Simulation summary

Compound, Symmetry, System, Functional, Remark, Formation energy E_f [eV]
CoNi3Cu2Al6, Amm2, "neutral Cu vacancy (14-fold site), 24-atom cell, from the pure elements", DFT (r2SCAN), -, 0.47
SnGe₄Se₄Te, "Cm, No. 8", "neutral Te self-interstitial (Teᵢ), vs. pure elements, 30 atoms/cell", mBEEF, doubtful: it includes the strain energy of another functional's geometry, 2.38
Zr6BiSb, Pm-3, "neutral Bi interstitial, 32-atom cell, from the pure elements", r2SCAN+SOC, doubtful: it includes the strain energy of another functional's geometry, 2.80
Cd₄Hg₂Se₅Te, "Cm, No. 8", "neutral Se monovacancy (V_Se) (site 3 of 5), vs. pure elements, 36 atoms/cell", MACE-MPA-0 (machine-learned potential), -, 1.75
K₂NbCl₆, "P3̄m1, No. 164", "neutral Nb self-interstitial (Nbᵢ), vs. pure elements, 27 atoms/cell", optB88-vdW, doubtful: it includes the strain energy of another functional's geometry, 0.43
TaSn₃SSe₇, "Pm, No. 6", "neutral Se monovacancy (V_Se) (site 3 of 7), vs. pure elements, 24 atoms/cell", rVV10, -, 1.09
InAuTe₂, No. 60, "neutral Te-on-Au antisite defect, 32-atom simulation cell, with respect to the elemental phases", r2SCAN+D3(BJ), doubtful, 0.59
ordered Hf₀.₂₅Ti₀.₇₅Si, "Pmc2₁, No. 26", "neutral Ti monovacancy (V_Ti) (site 1 of 2), vs. pure elements, 32 atoms/cell", hybrid DFT (HSE06), doubtful: it includes the strain energy of another functional's geometry, 3.73
Mn2NiGe, P4/mmm, "neutral Mn-on-Ge antisite, 32-atom cell, from the pure elements", DFT (PBEsol), doubtful, 0.56
NaAg₃HfS₄, "P4̄3m, No. 215", "neutral antisite Ag on the S sublattice (Ag_S), vs. pure elements, 36 atoms/cell", PET-OMat-S (machine-learned potential), -, 3.12
YCu6Ge2, P4/mmm, "neutral H interstitial, 36-atom cell, from the pure elements", PET-MAD-S 1.6 (machine-learned potential), -, 0.29
Y₈ZnP₃Te₄, "R3̄m, No. 166", "neutral Y monovacancy (V_Y) (next to 3 P and 3 Te), vs. pure elements, 32 atoms/cell", hybrid DFT (HSE06), doubtful: it includes the strain energy of another functional's geometry, 3.39
Ba6Ga5O, R-3c, "neutral Ba vacancy, 24-atom cell, from the pure elements", rev-vdW-DF2, -, 1.33
ZrAu6Ag, C2/m, "neutral Ag vacancy, 32-atom cell, from the pure elements", DFT (r2SCAN), -, 0.82
Cd₄Hg₃Se₃Te₄, "Cm, No. 8", "neutral Se monovacancy (V_Se) (site 2 of 3), vs. pure elements, 42 atoms/cell", r2SCAN+SOC, doubtful: it includes the strain energy of another functional's geometry, 2.20
As2SSe2, R-3m, "neutral Li interstitial, 35-atom cell, from the pure elements", HSE06+D3(BJ), doubtful: it includes the strain energy of another functional's geometry, -1.12
SnSiGe2, Pmc21, "neutral Ge vacancy (site 1 of 2), 32-atom cell, from the pure elements", SevenNet-0 (machine-learned potential), -, 1.33
Ca₂ZrPbO₆, "R3, No. 146", "neutral Pb self-interstitial (Pbᵢ), vs. pure elements, 40 atoms/cell", DFT (PBEsol), -, 3.90
rock-salt ScN, -, "neutral Sc monovacancy (V_Sc), nitrogen-rich, 32 atoms/cell", DFT (PBEsol), -, 5.45
Ru₅Rh₇, "P2/m, No. 10", "neutral interstitial He (Heᵢ), ruthenium-rich, 24 atoms/cell", hybrid DFT (HSE06), doubtful: it includes the strain energy of another functional's geometry, 5.12
HfRh₆Ge₃P, "P6̄m2, No. 187", "neutral antisite Hf on the Ge sublattice (Hf_Ge), vs. pure elements, 33 atoms/cell", hybrid DFT (HSE06), doubtful: it includes the strain energy of another functional's geometry, 0.61
Ti₁₁Sb₅, "C2, No. 5", "neutral antisite Ti on the Sb sublattice (Ti_Sb) (site 2 of 2), antimony-rich, 32 atoms/cell", DFT (PBEsol), -, 2.64
CoAl₅, "P3m1, No. 156", "neutral Al monovacancy (V_Al) (site 2 of 10), cobalt-rich, 48 atoms/cell", DFT (r2SCAN), -, 1.57
MgCd₄HgTe₆, "Cm, No. 8", "neutral Mg self-interstitial (Mgᵢ), vs. pure elements, 36 atoms/cell", hybrid DFT (HSE06), doubtful: it includes the strain energy of another functional's geometry, -0.05
Cu₄In₃GaO₈, "P2/m, No. 10", "neutral O monovacancy (V_O) (site 2 of 4), vs. pure elements, 32 atoms/cell", DFT (PBEsol), -, 3.79
Ba2MgCu2, P4/mbm, "neutral Ba vacancy, 40-atom cell, from the pure elements", DFT (PBEsol), -, 1.91
TiPdIn, P63/mmc, "neutral In-on-Ti antisite, 36-atom cell, from the pure elements", MACE-MPA-0 (machine-learned potential), -, 0.37
LaSF, "P6₃/mmc, No. 194", "neutral S monovacancy (V_S), vs. pure elements, 24 atoms/cell", SevenNet-0 (machine-learned potential), -, 3.52
MgP2, Pna21, "neutral Mg vacancy, 48-atom cell, Mg-rich", MACE-MPA-0 (machine-learned potential), -, 1.84
TiGaAl, "I4₁/amd, No. 141", "neutral antisite Ti on the Al sublattice (Ti_Al), vs. pure elements, 24 atoms/cell", r2SCAN+D3(BJ), -, 0.70
In4GaAs4Sb, Cm, "neutral As vacancy (site 2 of 4), 30-atom cell, from the pure elements", hybrid DFT (HSE06), doubtful: it includes the strain energy of another functional's geometry, 3.00
MgMoF₆, "R3̄, No. 148", "neutral Mg monovacancy (V_Mg), vs. pure elements, 32 atoms/cell", DFT (PBEsol), doubtful, 4.79